Simulation summary

Ta2O5 (I4/mmm)
functional: DFT-PBE
relative total energy (Pmm2 phase taken as zero): 73.08 meV atom⁻¹